First-principles data

FeV₆Sb₃O₂₄ (R3) by r2SCAN+U -> B/G 1.19, longitudinal wave speed c_L 4.55 km/s, transverse sound velocity 2.87 km/s, Debye-averaged speed of sound 3.15 km/s, characteristic Debye temperature Θ 375 K, minimal lattice thermal conductivity (k_min) 0.91 W/m·K
Cd5SeS4 (R3m) by r2SCAN+rVV10 -> B/G 3.89, longitudinal wave speed c_L 4.06 km/s, transverse sound velocity 1.78 km/s, Debye-averaged speed of sound 2.00 km/s, characteristic Debye temperature Θ 202 K, minimal lattice thermal conductivity (k_min) 0.49 W/m·K